First-principles data

SSeTeZn3 (space group Imm2, #44)
functional: Stillinger-Weber (force field)
bulk modulus: 86 GPa

ordered Ta1.5Nb1.5S4 (space group Pm, #6)
functional: PET-MAD-S 1.6 (machine-learned potential)
bulk modulus: 89 GPa

ordered BiSbS1.5Te1.5 (space group Pm, #6)
functional: rVV10
bulk modulus: 29 GPa

CoIrNb2 (space group Pmn21, #31)
functional: MACE-MPA-0 (machine-learned potential)
remark: doubtful: it relaxed to a cell whose proportions differ from the given one's by over 8%
bulk modulus: 214 GPa

BeZnTe2 (space group Cm)
functional: MACE-MPA-0 (machine-learned potential)
bulk modulus: 57 GPa

AlNb2W5 (space group Pm)
functional: MACE-MPA-0 (machine-learned potential)
bulk modulus: 273 GPa

CoNi4Pt (space group Cmmm, #65)
functional: r2SCAN
bulk modulus: 219 GPa

Ni2PtRh (space group I-4m2, #119)
functional: MACE-MPA-0 (machine-learned potential)
bulk modulus: 228 GPa